LaNiIO6 in P312; r2SCAN; shortest I–O bond length: 1.89 angstrom; shortest Ni–O bond length: 2.05 angstrom; shortest La–O bond length: 2.44 angstrom
Rb2Tl2PdO6 in C2/m; r²SCAN shifted to the HSE06 gap; index of refraction at 589 nm for light polarized perpendicular to the ab-plane: 2.11; n_b(589 nm): 2.45; refractive index along the a axis at 589 nm: 2.46
K2GaNpCl6 in R3; r²SCAN+U; Ga-site V_zz: 0.47 ×10²¹ V/m²; EFG asymmetry (Ga): 0.00; magnitude of e²qQ/h at the Ga site: 1.94 MHz; highest NQR transition frequency for Ga: 0.971 MHz
Sr4IrO6 in R-3c; r²SCAN shifted to the HSE06 gap; computed offset of the absorption onset above the band gap: 0.03 eV; optical absorption edge at 10 μm⁻¹ (direct transitions only): 1.49 eV; direct optical absorption coefficient α at λ = 589 nm: 2.3 per μm; ideal PCE at 0.5 μm absorber thickness (direct transitions only): 21.3 %
Mn2ZnIn in P4/mmm; r2SCAN; Bader partial charge averaged over Mn sites: 0.34 e; Bader partial charge averaged over Zn sites: -0.32 e; Bader partial charge averaged over In sites: -0.37 e
BiSn2Te3 in Immm; r²SCAN+rVV10; average QTAIM atomic volume of Bi: 29.3 Å^3; average QTAIM atomic volume of Sn: 26.4 Å^3; average QTAIM atomic volume of Te: 36.7 Å^3
Mg2Co2In in Immm; r2SCAN; d ln M/d ln V: 1.13; inverse volume compressibility: 73.4 GPa
GdAu2 in I4/mmm; r2SCAN; DOS(E_F): 0.40 per eV per atom
RbTl2NpCl8 in P2/m; r²SCAN+rVV10; Rb 4p orbital occupancy per atom: 6.0; E_F-referenced center of mass of the occupied Rb 4p partial DOS: -9.43 eV; Tl 6s orbital occupancy per atom: 1.8; E_F-referenced center of mass of the occupied Tl 6s partial DOS: -3.42 eV; Tl 6p orbital occupancy per atom: 0.8; Np 6d orbital occupancy per atom: 2.1
CsCuZrSe3 in Cmcm; r²SCAN+rVV10; Cs-site V_zz: 8.01 ×10²¹ V/m²; EFG asymmetry (Cs): 0.74; magnitude of e²qQ/h at the Cs site: 0.664 MHz; highest NQR transition frequency for Cs: 0.134 MHz; Cu-site V_zz: 1.15 ×10²¹ V/m²; EFG asymmetry (Cu): 0.34
Nb14PtSn in Cmmm; r2SCAN; formation enthalpy: -0.13 eV atom⁻¹
Mg2MoIr5B2 in P4/mbm; r2SCAN; imaginary dielectric function ε_2 (interband only) at 0.5 eV: 8.8; imaginary dielectric function ε_2 (interband only) at 0.75 eV: 28; imaginary dielectric function ε_2 (interband only) at 1 eV: 28; imaginary dielectric function ε_2 (interband only) at 1.25 eV: 31; imaginary dielectric function ε_2 (interband only) at 1.5 eV: 26; imaginary dielectric function ε_2 (interband only) at 2 eV: 20
SrZn5 in Pnma; r2SCAN; C11: 107 GPa; C12: 47.6 GPa; C13: 39.5 GPa; C22: 108 GPa; C23: 38.4 GPa; C33: 101 GPa
Mg3InGa8 in P3m1; r2SCAN; width of the hyperbolic region: 0.00 eV; mean imaginary part of the interband dielectric function from 800 to 2500 nm: 109
Sc3Pd3In2Sn in Amm2; r2SCAN; Bader partial charge averaged over Sc sites: 1.58 e; Bader partial charge averaged over Pd sites: -1.35 e; Bader partial charge averaged over In sites: -0.21 e; Bader partial charge averaged over Sn sites: -0.25 e
LaZrCo in P4/nmm; r2SCAN; unscreened Drude ħω_p: 4.68 eV; lowest principal unscreened plasma frequency: 4.39 eV; energy of the lowest plasmon mode: 12.81 eV; percentage of solar radiation absorbed by an opaque slab: 43 %; VLT (10 nm film): 20 %; width of the hyperbolic region: 0.00 eV
MoSi2-type FeAl2; r2SCAN; modulus of rigidity: 120 GPa; Young's modulus: 274 GPa; negative ratio of transverse to axial strain: 0.14; density: 4.81 g/cm^3; inverse volume compressibility: 126 GPa; universal anisotropy: 1.0
Ba3La2UN6 in C2/m; r²SCAN with spin–orbit coupling; band gap E_g including spin-orbit coupling (r2SCAN): 0.32 eV
InSn2Sb in I-42d; HSE06; computed band gap: 0.00 eV
La2Ni4Zn5 in Fmmm; r2SCAN; C11: 141 GPa; C12: 64.7 GPa; C13: 85.8 GPa; C22: 125 GPa; C23: 89.8 GPa; C33: 139 GPa
AsPO5 in C2/c; HSE06; computed minimum direct energy gap: 4.80 eV; computed band gap in the presence of spin-orbit coupling: 4.80 eV
ZrTe3O8 in Ia-3; r2SCAN; r2SCAN band gap without spin-orbit coupling: 4.27 eV
Ba7Ca2Mn3V2O20 in R-3m; r²SCAN+U; bulk modulus B: 96 GPa
Rb2AgCl2F2 in I4/mmm; r2SCAN; imaginary dielectric function ε_2 (interband only) at 3 eV: 1.6; imaginary dielectric function ε_2 (interband only) at 5 eV: 0.03